formula, space group, method, formation energy [eV per atom]
NaCaAcCl6, P-31c, r²SCAN+rVV10, -2.63
VTl2KS4, #31, r²SCAN+rVV10, -0.87
AgAuS, P21/m, r²SCAN+rVV10, -0.05
MoTa2, #139, r2SCAN meta-GGA, -0.16